Simulation summary

| crystal | space group | system | theory | remark | result | expt. |
|---|---|---|---|---|---|---|
| Zr5N6 | C2/m | - | r2SCAN meta-GGA | - | E_f -1.8 eV/atom | - |
| Mn3Pt4Ga | I4/mmm | - | r2SCAN meta-GGA | - | volume 15 Å^3/atom | - |
| Ba2AuBi | Fm-3m | - | r²SCAN+rVV10 | - | magnetic moment per atom 0.0 μ_B/atom | - |
| Li2FeW3O12 | P-1 | - | r²SCAN+U | - | shear elastic modulus 54 GPa; modulus of elasticity 137 GPa | - |
| NbCoGa5 | P4/mmm | - | r2SCAN meta-GGA | - | E_f -0.2 eV/atom | - |
| (103) Ti2Co2GeTe surface | I-42d | spin polarization neglected | r2SCAN meta-GGA | - | surface formation energy 2.0 J m⁻² | - |
| LiBiSe2 | P-3m1 | - | r²SCAN+rVV10 | - | E_f -0.8 eV/atom | - |
| VSbO4 | P-1 | - | r²SCAN+D4 | - | mass per unit volume 4.51 g/cm³ | VSbO4 (P42/mnm): density 5980 kg/m³, or 5.98 g/cm³ |
| W4Ni2Rh3Ir7 | P-4m2 | - | r2SCAN meta-GGA | - | volume 14 Å^3/atom | - |
| K2BeSnSe4 | I-42m | - | HSE06 hybrid DFT | - | calculated VBM–CBM gap 2.7 eV | - |
| K4Sc14S21 | Cm | - | r2SCAN meta-GGA | - | E_f -2.1 eV/atom | - |
| Mg16Cd7Sb2Te23 | P1 | (010) surface | r2SCAN meta-GGA | may be polar | surface formation energy 0.3 J m⁻² | - |